First-principles data

TiRhSi (Pnma) was studied in DFT (r2SCAN), where its magnitude of the volume change per added H atom equals 1.1 Å³.